Computed values

At the GGA-PBE level, Li$_2$NiMn$_3$O$_8$ (space group R$\bar{3}$m, no. 166) (ε$_{biax}$ = +0.5% in the (0001) plane) (remark: not the ground state) shows an ε$_⊥$ (normal to the (0001) plane) of -0.347 %. According to r²SCAN, LaLuAl$_2$O$_6$ (space group R32, no. 155) (ε$_{biax}$ = +1.2% in the (0001) plane) has an ε$_⊥$ (normal to the (0001) plane) of -0.550 %. According to PBE+D3(BJ), SbTaSe$_4$ (space group P$\bar{6}$m2, no. 187) (ε$_{biax}$ = -3% in the (0001) plane) has an ε$_⊥$ (normal to the (0001) plane) of 1.191 %. According to PBE+D3(BJ), Sb$_2$Te$_3$ (space group R$\bar{3}$m, no. 166) (ε$_{biax}$ = -4.5% in the (0001) plane) has an ε$_⊥$ (normal to the (0001) plane) of 4.785 %.